formula & symmetry & case & method & result \\
\hline
tetrachlorotitanium & P2/c & - & hybrid DFT (HSE06) & calculated bandgap 3.69 eV \\
β-trigermanium tetranitride & - & substitutional Sb on the Ge site, site fraction 1/12 & DFT (PBE) & calculated widest band gap in the vicinity of the Fermi level 1.244 eV; calculated E$_{LUMO}$ − E$_{HOMO}$ 0.000 eV \\